DFT results

r2SCAN predicts that Al2O3 in R-3c, #167 (corundum-type structure, in biaxial tension in (11-20), equal strains in the plane, free along its normal) (remark: past the first instability in r2SCAN) has an in-plane Cauchy stress (σ_1 + σ_2)/2 under 10% biaxial strain of 32.9 GPa, an in-plane Cauchy stress (σ_1 + σ_2)/2 under 12% biaxial strain of 33.7 GPa, an in-plane Cauchy stress (σ_1 + σ_2)/2 under 14% biaxial strain of 33.1 GPa and an in-plane Cauchy stress (σ_1 + σ_2)/2 under 16% biaxial strain of 31.2 GPa.
PBEsol gives NiAl in Pm-3m, #221 (in biaxial tension in (100), equal strains in the plane, free along its normal) an in-plane Cauchy stress (σ_1 + σ_2)/2 under 0.8% biaxial strain of 1.48 GPa, an in-plane Cauchy stress (σ_1 + σ_2)/2 under 2% biaxial strain of 3.82 GPa, an in-plane Cauchy stress (σ_1 + σ_2)/2 under 4% biaxial strain of 7.70 GPa and an in-plane Cauchy stress (σ_1 + σ_2)/2 under 6% biaxial strain of 11.4 GPa.
RPBE predicts that InP in F-43m, #216 (in biaxial tension in (110), equal strains in the plane, free along its normal) has an in-plane Cauchy stress (σ_1 + σ_2)/2 under 12% biaxial strain of 8.50 GPa, an in-plane Cauchy stress (σ_1 + σ_2)/2 under 14% biaxial strain of 8.88 GPa, an in-plane Cauchy stress (σ_1 + σ_2)/2 under 16% biaxial strain of 9.00 GPa, an in-plane Cauchy stress (σ_1 + σ_2)/2 under 18% biaxial strain of 8.89 GPa and an in-plane Cauchy stress (σ_1 + σ_2)/2 under 20% biaxial strain of 8.54 GPa.